harmonic transition-state theory on RPBE//rev-vdW-DF2 predicts that the reaction MoO2Br2* → MoOBr2* + O* on Mo(110) precovered with 10.7 H per nm² (1.12 nm² cell) (remark: it may split as it lands; the layer rearranges into a higher form than its reference, and a lower one may exist; may be too fast, as any rise to the separated fragments isn't counted) has a log10(k_f/s⁻¹) at 200 °C of 7.6, a log10(k_f/s⁻¹) at 300 °C of 8.5 and a log10(k_f/s⁻¹) at 400 °C of 9.2.